DFT results

Q: What does HSE06+D3 give for SbSe2 [C2/m, monoclinic] (ε_biax = +2% in the (001) plane, all other strains zero)?
A: The theoretical energy band gap is 1.30 eV.

Q: What does r2SCAN-L give for CCl3F3Si [C2/m, monoclinic]?
A: The theoretical energy band gap is 6.44 eV.

In the lab, GaAs0.5Sb0.5 (alloy, F-43m) shows a band gap of 0.81 eV.
Q: What does HISS give for Ga2AsSb [P3m1, trigonal]?
A: The theoretical energy band gap is 0.31 eV.

Q: What does HSE06 hybrid DFT give for Ga4CdSe7 [C2/c, monoclinic]?
A: The theoretical energy band gap is 1.01 eV.